Calculated properties

Within r2SCAN ΔSCF on r2SCAN+rVV10 geometries, a surface Hf atom (bonded to 5 O, and to S of the adsorbate; 1.7 Å below the adsorbate-free surface's top heavy atom) beside reacted EtSH (split into C2H5S (on Hf) and H (on O)) on bare amorphous HfO2 (coverage 0.84 per nm²) (remark: its lab check passed, but had no case like this; one small patch, and a learned potential made the glass; other products may be lower; less sure for a transition metal in a compound) is found to have a Hf 4f7/2 CLS relative to the substrate component of -0.20 eV, a Hf 4f7/2 CLS in the initial-state approximation, relative to the substrate peak of -0.08 eV and a final-state term of ΔEB(Hf 4f7/2) relative to the substrate peak of -0.12 eV.